First-principles data

* amorphous In-Zn oxide (In:Zn = 1:5), O atom (of a hydroxyl; neighbours Zn at 1.96 Å (which has 4 O), Zn at 2.03 Å (4 O), In at 2.46 Å (4 O); H at 0.976 Å; 0.98 Å from the defect) at interstitial H (charge -1; as a hydroxyl; nearest metals Zn at 2.3 Å, Zn at 2.4 Å, Zn at 2.4 Å, Zn at 2.5 Å and In at 2.8 Å): r²SCAN (remark: not checked against measurements; a learned potential made the glass; it may ionize in a larger cell; metals trap two of the electrons, and in HSE06 such forms are almost never as stable as charge +1; without the cell's charged background, about 0.2 eV higher per unit of positive charge; with the core hole its sign may differ) initial-state O 1s binding-energy shift (relative to its element's mean in the defect-free film) 0.54 eV, initial-state O 1s binding-energy shift (relative to the same atom without the defect) -0.04 eV
* underdense amorphous InGaZnO4 of density 4.75 g/cm³, O atom (neighbours Zn at 1.92 Å (which has 4 O), In at 2.00 Å (4 O), In at 2.08 Å (5 O); 2.39 Å from the defect) at an O vacancy (charge +2; the missing O was bonded to 3 In; nearest metals In at 2.4 Å, In at 2.6 Å, In at 2.9 Å, Zn at 3.1 Å and In at 4.0 Å), 1 eV smearing, energy calibration from the experimental ZnO peak position: r2SCAN with half a core hole (remark: such values missed their lab check; a learned potential made the glass) onset of the O K-edge absorption (where the cross-section reaches 0.25 Mb) 530.80 eV, centroid of the O K-edge absorption (over 528 to 548 eV) 538.56 eV, peak energy of the O K-edge absorption (1st of 2 peaks) 535.6 eV, peak energy of the O K-edge absorption (2nd of 2 peaks) 543.2 eV
* β-Si3N4 (P63/m), N on Si's site, net spin 0 μB at charge +1 and 1 μB at charge 0: r²SCAN (remark: such energies were too low in their lab check) vertical emission energy if radiative (electron capture at charge +1) 2.27 eV, vertical photoionization energy (hole release from charge +1) 2.72 eV
* free-standing HfO2 slab (parent phase: tetragonal P42/nmc, orientation: (112), cation layers: 8), indexing cell 3.6 Å × 3.6 Å × 5.2 Å, H2O uptake of 3 per 36 Å² per side: one-shot HSE06 on r2SCAN+rVV10 orbitals and geometries (remark: not checked against measurements; it may have no barrier to the lower form; some molecules are loosely bound and turn easily; sensitive to the arrangement of H; only metastable; the k-mesh can miss a band edge) electron affinity (from the bulk band edge, mean of both faces) 0.65 eV
* F-modified α-Al2O3(0001) with 15.3 nm⁻² bridge-bonded F, after 2:1 F-for-O substitution of 2.2 O nm⁻², A = 1.37 nm² per surface cell: r2SCAN+rVV10 (remark: a rebuilt layer, which a real surface needn't reach; from a provisional projection) mean ICOHP of the intact back bonds to F before the modification (lifted surface Al bonded to 2 F of the added atoms) -5.29 eV, mean ICOHP of the intact back bonds to F after the modification (lifted surface Al bonded to 2 F of the added atoms) -5.13 eV
* Li/B co-substituted wurtzite ZnO with cation-site fractions of 4.17% Li and 4.17% B, cell and ions relaxed to zero stress, one Zn44Li2B2O48 SQS cell, single ferroelectric domain: r2SCAN+rVV10 (remark: not checked against measurements) elastic constant C11 207 GPa, elastic constant C12 126 GPa, elastic constant C13 111 GPa, elastic constant C33 221 GPa, elastic constant C44 39 GPa
* (111) face of TiN with a full O adlayer, one-third H-capped, occupying the positions of the missing next N layer, O atom (bonded to 3 Ti of the surface) of adsorbed atomic O, adsorbed at a surface density of 1.08 × 10¹⁴ per cm²: r2SCAN ΔSCF on r2SCAN+rVV10 geometries (remark: its lab check passed, but had no case like this; an idealized termination; a bond of the surface opens) core-level O 1s binding energy (from the Fermi level, calibrated to one measured line) 530.72 eV
* excess fluorine atom in a-Ti42Si8N50, averaged over supercells, no ZPE correction: PBEsol on rescaled r2SCAN geometries (remark: not checked against measurements; a most stable site has a host atom moved to another place, and a lower one may have been missed; a learned potential made the glass) solution energy at the most stable site (per atom, from F2 gas) -4.37 eV
* SiH4 on hydroxylated α-cristobalite SiO2(101) with 4.9 Q3 silanols per nm², intact molecule, surface coverage 0.61 nm^-2: r2SCAN+rVV10 shortest nonbonded distance from adsorbate Si to surface O 3.35 Å, largest change in Si-H bond length on adsorption 0.002 Å
* CH3CCH adsorbed on the nitrogen-terminated (10-11) face of epsilon-phase TaN: optB88-vdW//rev-vdW-DF2 (remark: the same calculation in rev-vdW-DF2 missed its lab check) adsorption energy (negative if bound) -3.49 eV, formation energy (against CH4(g) and H2(g)) 1.28 eV
* bare Ru(0001), C atom (in C4H12N2Si; bonded to 3 H and N; one of 4 alike) of reacted SiH2(NMe2)2 (split into C4H13N2Si (on Ru) and H (on Ru)), coverage 0.99 per nm²: RPBE ΔSCF on r2SCAN+rVV10 geometries (remark: its lab check passed, but had no case like this; other products may be lower; the hole is probably overscreened in this small cell; a charge-transfer final state, so the main line may lie higher) core-level C 1s binding energy (from the Fermi level, calibrated to one measured line) 285.72 eV
* reaction MoO2(acac)2* + H* → MoO2(acac)* + Hacac* on Mo(110), Hacac: acetylacetone (enol), acac: acetylacetonate: harmonic transition-state theory on r2SCAN+rVV10//rev-vdW-DF2 (remark: the same calculation in rev-vdW-DF2 missed its lab check on barriers; the saddle is only one stage's, and another may be higher; DFT didn't follow the whole path) log10 of the forward rate constant in s⁻¹ (200 °C, per site at unit coverages) -6.4, log10 of the forward rate constant in s⁻¹ (300 °C, per site at unit coverages) -3.0, log10 of the forward rate constant in s⁻¹ (400 °C, per site at unit coverages) -0.6, log10 of the backward rate constant in s⁻¹ (300 °C, per site at unit coverages) -4.2
* CoSi2(111) without adsorbates, its outer trilayer consisting of one Co plane between two Si planes, Cl atom (bonded to Si of the surface) of reacted ClF3 (split into Cl (on Si) and 3 × F (on Si)), adsorbed at a surface density of 0.91 × 10¹⁴ per cm²: RPBE ΔSCF on r2SCAN+rVV10 geometries (remark: its lab check passed, but had no case like this; other products may be lower) core-level Cl 2p3/2 binding energy (from the Fermi level, calibrated to one measured line) 198.64 eV
* gas-phase dissociative ionization e⁻ + AuMe(PMe3) → Au(PMe3) + CH3⁺ + 2 e⁻: PBE0-D3(BJ)//ωB97X-D3(BJ) (remark: not checked against measurements) thermochemical threshold energy at 0 K 13.18 eV
* BH2⁻ + NH3⁺ ion-pair channel of gas-phase BH2(NH3) under electron impact: r2SCAN-D4//ωB97X-D3(BJ) (remark: not checked against measurements; a ground state's spin is unsure) thermochemical threshold energy at 0 K 10.86 eV
* gas-phase homolysis Mg(C3H5) → Mg + C3H5• (allyl): CCSD(T)//ωB97X-D3(BJ) (remark: not checked against measurements) bond dissociation energy at 0 K 0.58 eV
* an adlayer of NO on Al-terminated RuAl(100), 1.07 nm² cell: rev-vdW-DF2 work function (0.9 per nm²) 3.77 eV, mean Bader charge per adsorbate (0.9 per nm²) -2.38 e, work function (1.9 per nm²) 4.17 eV, mean Bader charge per adsorbate (1.9 per nm²) -2.39 e
* dimerized Si0.5Ge0.5(100)-(2×1) with all dimer atoms singly capped by hydrogen, etch step (*Si)Si(OH)3 + H2O(g) → *SiH + Si(OH)4(g) (H2O breaking the last Si-Si back bond; once the site has reacted with 2 H2O), Si–O = 1.63/1.64/1.65 Å and Si–Si = 2.36 Å at the reacting Si before scission of its 2.36 Å bond, 1.22 nm² supercell: rev-vdW-DF2//r2SCAN+rVV10 (remark: not checked against measurements; one random arrangement of the alloy) adsorption energy before reaction (negative if bound) -0.44 eV
* H at an interstitial site in amorphous In-Ga-Zn oxide (In:Ga:Zn = 2:1:1 at. ratio), 171-atom model no. 7, EF = E_CBM, chemical potential from ½H2: HSE (remark: a learned potential made the glass; not checked against measurements) formation energy at the most stable site (charge +1) -1.18 eV, formation energy at the most stable site (charge -1, counting only the hydride at -1) 0.63 eV
* cell of 16 MgO formula units in the NaCl structure with 4 Be substituting for Mg, one special quasirandom structure, (111) epitaxial film, biaxial misfit strain -2%, P1: HSE06 on r2SCAN+rVV10 geometries (remark: not checked against measurements; for one orientation of the dopants) theoretical band gap 6.54 eV
* face-centered cubic elemental silver, rhodium substitutional: r²SCAN (remark: the same calculation in PBEsol missed its lab check) relaxation volume -4.7 Å³, slope of the formation energy with tensile biaxial strain in the (111) plane 33 meV/%, slope of the formation energy with tensile strain under uniaxial stress along [100] 4 meV/%
* polar orthorhombic (Pca21) ZrO2, clamped to the polar phase's (111) plane at +1% biaxial strain, in its own lowest orientation: r²SCAN (remark: not checked against measurements) energy relative to the polar Pca21 film 0.0 meV per formula unit
* conversion of adsorbed WCl5 and adsorbed aluminum into adsorbed WCl4 and adsorbed AlCl on W(110): r2SCAN+rVV10//rev-vdW-DF2 (remark: this method puts whole depositions too far uphill) reaction energy (each species adsorbed separately) -0.76 eV
* B-doped wurtzite AlN with B on 8.33% of cation sites, (0001) film, -3% biaxial strain, one Al44B4N48 SQS: r2SCAN+rVV10 (remark: not checked against measurements) lattice constant a 2.969 Å, lattice constant c 4.986 Å